Calculated properties

Compound	Space group	System	Method	Remark	Substitution energy [eV]
MgYZn4	P6/mmm	Al at the Mg position, 1 in 6	r²SCAN	-	0.11
EuZn11	I41/amd	Au at the Zn position (site 1 of 3), 1 in 22	PET-OMat-S (machine-learned potential)	-	-0.55
Ca3V2O8	C2/m	W substituting for V, 1 in 8	r²SCAN	doubtful	2.41
CaPd2Au4	I4/mmm	Zn substituting for Pd, 1 in 8	PBEsol	-	-0.59
WMoS3Se	Pmc21	Br at the S position (site 3 of 3), 1 in 12	r²SCAN+D3(BJ)	-	1.67
Ta2NbSi3C6	P3m1	Ge substituting for C (site 6 of 6), 1 in 24	rev-vdW-DF2	doubtful: it includes the strain energy of another functional's geometry	2.97
BaLa3Ag4	P4/mmm	In substituting for Ag, 1 in 16	PET-OMat-S (machine-learned potential)	-	-0.62
In2AlN2P	Pm	As substituting for P (next to 4 In), 1 in 4	PET-OMAD-S (machine-learned potential)	-	0.46
NaGaO2	I-42d	Mg at the Na position, 1 in 8	HSE06	doubtful: it includes the strain energy of another functional's geometry	0.78
SrAuSi	P-3m1	Ba at the Sr position, 1 in 18	vdW-DF3-opt2	doubtful: it includes the strain energy of another functional's geometry	0.23
Co2HfSi2	I4/mmm	Cu at the Co position, 1 in 10	HSE06	-	1.10
Mo6PtNi	P4/mmm	vanadium at the Mo position (next to 8 Mo and 4 Ni), 1 in 24	HSE06	-	-0.08